{"formula": "AuSO4", "sg": "P-1", "case": "at 300 K", "xc": "r2SCAN+rVV10", "median group velocity of heat-carrying phonons along the direction of lowest thermal conductivity [km/s]": 0.84, "median heat-carrier lifetime in the least thermally conductive direction [ps]": 9.6}
{"formula": "sodium trititanate (Na2Ti3O7)", "sg": "No. 11", "case": "for T = 300 K", "xc": "DFT (r2SCAN)", "median group velocity of heat-carrying phonons along the direction of lowest thermal conductivity [km/s]": 2.7, "median heat-carrier lifetime in the least thermally conductive direction [ps]": 6.0}
{"formula": "AlTa3(PO4)6", "sg": "R3", "case": "at 300 K", "xc": "DFT (r2SCAN)", "thermal-conductivity-weighted median phonon group velocity [km/s]": 3.0}
{"formula": "SrCoN3", "sg": "C2/m", "case": "at 300 K", "xc": "DFT (r2SCAN)", "median group velocity v_g of the heat carriers in the direction of maximum thermal conductivity [km/s]": 2.0, "median phonon scattering time for heat-carrying modes in the direction of best heat conduction [ps]": 6.5}
{"formula": "PdS2O8", "sg": "No. 12", "case": "for T = 600 K", "xc": "r2SCAN+rVV10", "median group velocity of heat-carrying phonons along the direction of lowest thermal conductivity [km/s]": 1.1, "median heat-carrier lifetime in the least thermally conductive direction [ps]": 2.6}
{"formula": "SnPtMnO6", "sg": "No. 102", "case": "for T = 300 K", "xc": "r2SCAN+U", "thermal-conductivity-weighted median phonon group velocity [km/s]": 3.5}
{"formula": "RbWO(P2O7)", "sg": "P21/c", "case": "at 300 K", "xc": "r2SCAN+U", "median group velocity v_g of the heat carriers in the direction of maximum thermal conductivity [km/s]": 1.3, "median phonon scattering time for heat-carrying modes in the direction of best heat conduction [ps]": 2.9}
{"formula": "Li2Sn(OH)6·2H2O", "sg": "No. 14", "case": "for T = 300 K", "xc": "r2SCAN+rVV10", "median group velocity of heat-carrying phonons along the direction of lowest thermal conductivity [km/s]": 1.8}
{"formula": "ZnS2O6F2", "sg": "No. 147", "case": "for T = 300 K", "xc": "r2SCAN+rVV10", "median group velocity of heat-carrying phonons along the direction of lowest thermal conductivity [km/s]": 1.3, "median heat-carrier lifetime in the least thermally conductive direction [ps]": 6.4}
{"formula": "CuC4N2H4Cl2", "sg": "No. 12", "case": "for T = 300 K", "xc": "r2SCAN+rVV10", "median group velocity v_g of the heat carriers in the direction of maximum thermal conductivity [km/s]": 2.3, "median phonon scattering time for heat-carrying modes in the direction of best heat conduction [ps]": 2.5}
{"formula": "LaC2IO6", "sg": "No. 15", "case": "for T = 300 K", "xc": "DFT (r2SCAN)", "median group velocity of heat-carrying phonons along the direction of lowest thermal conductivity [km/s]": 1.9, "median heat-carrier lifetime in the least thermally conductive direction [ps]": 6.2}
{"formula": "CoCaSi4O10", "sg": "No. 68", "case": "for T = 300 K", "xc": "r2SCAN+U", "median group velocity of heat-carrying phonons along the direction of lowest thermal conductivity [km/s]": 1.7, "median heat-carrier lifetime in the least thermally conductive direction [ps]": 1.1}